| Crystal | Space group | Functional | Result |
|---|---|---|---|
| tetragonal HfSrK2H8 | I-4, #82 | HSE06 | calculated minimum direct energy gap 3.28 eV; bandgap calculated with spin–orbit coupling (SOC) 3.26 eV; calculated direct gap Eg,dir with spin-orbit coupling included 3.26 eV |
| tetragonal RuNiZr4 | I422, #97 | r²SCAN | imaginary dielectric function ε2 (interband only) at 0.5 eV 88; imaginary dielectric function ε2 (interband only) at 0.75 eV 66; imaginary dielectric function ε2 (interband only) at 1 eV 51; imaginary dielectric function ε2 (interband only) at 1.25 eV 40; imaginary dielectric function ε2 (interband only) at 1.5 eV 30; imaginary dielectric function ε2 (interband only) at 2 eV 25 |
| orthorhombic CuYBaSe3 | Cmcm, #63 | r²SCAN+rVV10 | valence-band separation Ev1 − Ev2 0.02 eV |
| rhombohedral Mo2TaTi2 | R-3m, #166 | r²SCAN | imaginary dielectric function ε2 (interband only) at 3 eV 23; imaginary dielectric function ε2 (interband only) at 5 eV 14 |
| orthorhombic AlZn4Cu | Fmmm, #69 | r²SCAN | spectral width of the indefinite-permittivity range 0.00 eV; average interband ε₂ between 800 and 2500 nm 58 |
| CsLiMnCl6 | P312 | r²SCAN+U+rVV10 | shortest Mn–Cl bond length 2.29 angstrom; shortest Li–Cl bond length 2.50 angstrom; shortest Cs–Cl bond length 3.41 angstrom |
| ZrIrPtZn | I-4m2 | r²SCAN | Zr 4d contribution to N(EF) in states per eV per Zr atom 0.44; Ir 5d contribution to N(EF) in states per eV per Ir atom 0.23; Pt 5d contribution to N(EF) in states per eV per Pt atom 0.13; Zn 3d contribution to N(EF) in states per eV per Zn atom 0.009 |
| hexagonal GaRuU | P-62m, #189 | r²SCAN | imaginary dielectric function ε2 (interband only) at 0.5 eV 90; imaginary dielectric function ε2 (interband only) at 0.75 eV 61; imaginary dielectric function ε2 (interband only) at 1 eV 45; imaginary dielectric function ε2 (interband only) at 1.25 eV 37; imaginary dielectric function ε2 (interband only) at 1.5 eV 31; imaginary dielectric function ε2 (interband only) at 2 eV 27 |